| formula | space group | functional | result |
|---|---|---|---|
| Tl3CuBr9 | Cc | r2SCAN+U+rVV10 | band centre from the valence band top (filled shells, Br 4p) -1.74 eV |
| sodium indium zirconium sulfide Na₂In₂ZrS₆ | C2/m, monoclinic | DFT (r2SCAN) | mean Bader charge (Na) 0.87 e; mean Bader charge (In) 1.46 e; mean Bader charge (Zr) 2.27 e; mean Bader charge (S) -1.16 e |